| Formula | Case | Method | Remark | Result |
|---|---|---|---|---|
| clean AlN(10-10) surface | neutral Sb atom on N's site, 1.23 nm² supercell | ωB97M-V//r2SCAN+rVV10 | r2SCAN+rVV10 missed its lab check; includes a rearrangement of the surface | segregation energy from the sixth atomic layer to the top atomic layer (negative if favourable) -6.78 eV; segregation energy from the sixth atomic layer to the second atomic layer (negative if favourable) -4.42 eV; segregation energy from the sixth atomic layer to the third atomic layer (negative if favourable) -0.84 eV; segregation energy from the sixth atomic layer to the fourth atomic layer (negative if favourable) -0.23 eV |
| H-covered Ge(110) | neutral Ga atom on Ge's site, 1.36 nm² cell | rev-vdW-DF2//r2SCAN+rVV10 | r2SCAN+rVV10 missed its lab check | segregation energy from the sixth atomic layer to the top atomic layer (negative if favourable) 0.21 eV; segregation energy from the sixth atomic layer to the second atomic layer (negative if favourable) 0.08 eV; segregation energy from the sixth atomic layer to the third atomic layer (negative if favourable) 0.04 eV; segregation energy from the sixth atomic layer to the fourth atomic layer (negative if favourable) 0.00 eV; segregation energy from the sixth atomic layer to the top atomic layer, with that site's H gone to the gas as ½ H2 (negative if favourable) 0.15 eV |